Computed values

m-hafnia, ruthenium-for-hafnium substitution, total spin moment of 2 μB in the +2 charge state and 3 μB in the +1 charge state by HISS (remark: a lower electronic state was found; the host also self-traps holes; such values missed their lab check) => vertical photoionization energy (hole release from charge +2) 2.20 eV